DFT results

- Ti$_2$Si$_5$ (P$\bar{1}$): DFT-r2SCAN magnetic moment per atom 0.0 μB per atom
- InPaO$_4$ (P2$_1$2$_1$2): DD-r2SCANH with spin-orbit coupling energy by which the lowest direct gap exceeds the band gap with the DD-r2SCANH functional 0.15 eV
- Mo$_4$C (P2/m): DFT-r2SCAN magnetic moment per atom 0.0 μB per atom
- YMoSbO$_7$ (P2$_1$/m): r2SCAN+rVV10 formation energy per atom -2.4 eV per atom